First-principles data

* O6 Sb1 Sn2 Tl1 in Amm2: DFT-PBEsol (remark: doubtful) harmonic mean of the directional hole effective masses 0.875 m_0
* lead titanium tin oxide (Pb2TiSnO6) in Amm2: revPBE (remark: doubtful) harmonic mean of the directional hole effective masses 0.652 m_0